With GGA-PBE, we obtain for Cd6S5Te [P3m1] a calculated band gap of 0.00 eV.
With optB88-vdW, we obtain for NiPS3 [C2/m] (+5.4% shear strain between [010] and [001]) a net magnetization of 0.00 μ_B/atom.
With rev-vdW-DF2, we obtain for FeSbTe4 [P2/m] an average DOS within approximately ±0.2 eV of the Fermi level of 0.575 states/eV per atom.
Calculations on Ti2CaO5 [Pmmn] (at 5 gigapascals) with GGA-PBE (remark: doubtful) yield an electron band mass of 1.14 m_0.
Calculations on Mo2S3Te [P-6m2] (P3m1 order with 12% unlike pairs) with rev-vdW-DF2 yield a calculated band gap of 0.00 eV.
Calculations on In2SeS [P-6m2] with PBE+D3(BJ) yield a lowest zone-center optical phonon frequency (negative if imaginary) of 20.76 cm^-1.
Calculations on GaAgNi8Zr2 [R3m] (-3% biaxial strain in (0001), no Poisson relaxation) with SevenNet-l3i5 (machine-learned potential) yield a strain energy of 35.82 meV/atom and an average in-plane stress (tensile positive) of -15.80 GPa.
With GGA-PBEsol, we obtain for AlCuK4F8 [C2/m] an a of 14.01 angstrom, a lattice parameter b of 3.825 angstrom, a lattice parameter c of 8.564 angstrom, a density of 3.040 g/cc, a mean nearest-neighbor separation of 2.121 angstrom and a conventional unit cell angle β of 108.2 °.
Calculations on NaBr2F [P4/mmm] (at 1.5 GPa) with LDA yield an atomic volume of 20.8 Å^3/atom.
Calculations on GaAlMg3O6 [R3m] with mBJ yield an electron band mass of 0.46 m_0.
With GGA-PBE, we obtain for NbVW2 [Cm] an atomic volume of 15.9 Å^3/atom.
Calculations on ZnCdS2 [P-4m2] (uniaxial strain ∥ [100]: -1.5%) with GW (G0W0 from PBE) yield a calculated lowest direct bandgap of 2.159 eV.
Calculations on Ni2SSe [P4mm] with LDA yield an atomic volume of 15.7 Å^3/atom.
Calculations on Lu3Si2F [P-4m2] with GGA-PBE yield a calculated band gap of 0.00 eV.
Calculations on ScV2N2Br [P-6m2] (+3% uniaxial strain along [1-100]) with GGA-PBEsol yield an a of 3.135 angstrom, a lattice parameter c of 9.230 angstrom, a density of 5.480 g/cc, a mean nearest-neighbor separation of 2.087 angstrom, a minimum distance from V to its nearest neighbors of 1.975 angstrom and a longest center-to-vertex distance in the V coordination polyhedron of 2.004 angstrom.
Calculations on NiCoGeSi [Pm] with GGA-PBEsol yield an enthalpy of formation of -0.46 eV/atom.